Computed values

compound & system & theory & remark & thermodynamic charge-state transition energy (0/-2) measured from the valence band top of amorphous La2O3 [eV] \\
\hline
S-decorated O vacancy near the interface of amorphous La2O3 on amorphous SiO2 & 1.8 Å into the amorphous La2O3 from interface 1 & r2SCAN & one site in one model; one charge is only metastable; the glass itself may hold the carrier; the defect moves or rebonds away from this site; includes a wider rearrangement of the stack; its depth differs with its charge; a broken-symmetry spin state; the same calculation in HSE06 missed its lab check & 4.03 \\